Calculated properties

amorphous 5:1:3 indium-gallium-zinc oxide, In atom (bonded to 6 O at 2.07 to 2.31 Å), defect-free, melt-quenched sample 3
functional: DFT (r2SCAN)
remark: such values missed their lab check, which had only other elements; a learned potential made the glass
quadrupole coupling C_Q of ¹¹⁵In: 255 MHz
field-gradient asymmetry η: 0.66

Ru(0001), with a full layer of H in fcc hollows versus amorphous HfO2 with 6.7 OH per nm², initial uptake of MoO2Cl2 after the inhibitor (dimethylamino)trimethylsilane (100 Pa; a full layer wherever it stays), precursor partial pressure 10 Pa
functional: transition-state theory on optB88-vdW//r2SCAN+rVV10 (no better than guessing on published processes)
remark: r2SCAN+rVV10 missed its lab check on sticking probabilities; first steps on ideal surfaces, not a film's selectivity; one patch of a glass that a learned potential made; the limits are for a further step that takes 1 s or no time; this approach missed its lab check on selectivity
lower limit of log10 of the uptake rate on H-covered Ru over that on HfO2 (250 °C): -14.6
upper limit of log10 of the uptake rate on H-covered Ru over that on HfO2 (250 °C): -8.3